## triclinic C$_{10}$H$_{11}$ClCuN$_{4}$O (P-1, no. 2)
r2SCAN+rVV10 results
3d orbital population per Cu atom (occupied states): 9.3
Cu 3d-band center vs. VBM (occupied states): -2.27 eV
2p orbital population per C atom (occupied states): 2.8
C 2p-band center vs. VBM (occupied states): -5.15 eV
2p orbital population per O atom (occupied states): 4.5
O 2p-band center vs. VBM (occupied states): -5.30 eV

## monoclinic NaNpP$_{2}$O$_{7}$ (C2, no. 5)
DFT-r2SCAN results
electron m* at 4° relative to the c axis: 7.9 m₀
effective mass of electrons along the crystallographic b axis: 31 m₀
conduction-band effective mass 4° off the bc-plane normal: 34 m₀